In atom at a Σ9 [1-10] asymmetric tilt boundary with (111)/(-1-15) boundary planes in fcc Cu, substituting on the most compressed Cu site, one solute atom per 1.00 nm² by DFT (r2SCAN) (remark: this method missed its lab check) => dopant or impurity segregation energy, bulk Cu substitutional site as zero (negative if trapped) 0.29 eV